According to PBEsol, AlN (space group #186) (wurtzite, (10-10)[-12-10] shear, all other stress components relaxed) (remark: not checked against measurements) has a shear strain (engineering) at peak stress of 21 %.
At the DD-PBE0 on HSE06 geometries level, the F_{O}-V_{O} complex in monoclinic HfO2 (space group #14) (charge -2, spin 1/2, on the O site with 4 Hf at a mean 2.20 Å and the O site with 3 Hf at a mean 2.08 Å, about C1 symmetry, nucleus: Hf with 6 O at 2.06 to 2.27 Å, 3.3 Å from the atom with the most spin) shows an integrated spin magnetization in the atom's Voronoi volume of 0.080 electrons.
According to PBE0-D3(BJ)/SMD//B3LYP-D4, the aqueous cleavage of the B-O bond of B(OH)2-OPO(OH)2 (a cluster model of borophosphosilicate glass) by OH⁻ (3 added explicit waters, c(etchant) = 1 mol/L, along the associative path) (remark: this method missed its lab check; in ωB97M-V/SMD it lies below a neighboring minimum, so is no barrier from that side) has a ΔG‡(TS2, H transfer) measured from the separated reactants at 25 °C of -78.1 kJ/mol.
According to harmonic transition-state theory on r2SCAN+rVV10//rev-vdW-DF2, the reaction Ir(cyclo[CCH2CH2CHCHCH2CH2CH])* → Ir* + cyclo[CCH2CH2CHCHCH2CH2CH]* on Ir(211) (remark: the same calculation in rev-vdW-DF2 missed its lab check on barriers; a much lower path may exist) has a log10 of the forward rate coefficient in s⁻¹ at 200 °C of -6.2, a log10 of the forward rate coefficient in s⁻¹ at 300 °C of -2.6, a log10 of the forward rate coefficient in s⁻¹ at 400 °C of -0.1 and a log10 of the reverse reaction rate per site in s⁻¹ at unit coverages and 300 °C of -0.8.